DFT results

Formula, Space group, Case, Theory, Result
Zr3CN, "R3c, No. 161", +2% (0001) biaxial strain, GGA-PBEsol, average volume per atom 15.0 Å^3/atom
V3PdCu3In, P4mm, -, GGA-PBEsol, ρ 8.634 g/cm3; ⟨dNN⟩ 2.588 Å; lattice parameter a 3.847 Å; c-axis lattice parameter 7.340 Å; average nearest-neighbor distance at the 12-coordinate In site 2.720 Å